Compound & Space group & Case & Method & Result \\
\hline
Ta4ZrNbW2Co4 & No. 38 & - & mBEEF & average DOS within approximately ±0.4 eV of the Fermi level 0.909 states/eV per atom \\
Zn2SnS2Se & No. 156 & - & DFT-LDA & theoretical E_g (direct) 0.728 eV \\
LiAuTe & No. 216 & - & HSE06 hybrid DFT & average DOS within approximately ±0.2 eV of the Fermi level 0.009 states/eV per atom \\
Cu2HgGeTe2SSe & Cm & -1.2% uniaxial strain along [001] & DFT-LDA & average DOS within approximately ±0.2 eV of the Fermi level 0.093 states/eV per atom; strain energy 0.735 meV atom⁻¹; uniaxial stress (tension positive) -0.830 GPa \\